Within ωB97M-V without VV10//ωB97X-D3(BJ), gaseous ScMe2 (name: dimethylscandium) (remark: not checked against measurements) is found to have a mean electronic polarisability at zero frequency of 17.0 Å3. Within ωB97M-V//ωB97X-D3(BJ), the gas-phase dissociative electron attachment e⁻ + TiF4(C2H4) → TiF4⁻ + C2H4 (remark: not checked against measurements) is found to have a 0 K thermochemical threshold energy of -1.61 eV.